Q: What does BEEF-vdW give for RuCuAl2(110) surface (space group Fm-3m) (t_film = 4.2 Å)?
A: The work function φ is 4.63 eV.